| Compound | Space group | Functional | Remark | E_mix (ref. LaN and LaAs, both Fm-3m) [meV atom⁻¹] |
|---|---|---|---|---|
| La4As3N | Pm-3m | DFT-r2SCAN | doubtful: the cell and its end members may not have kept one structure | 256.0 |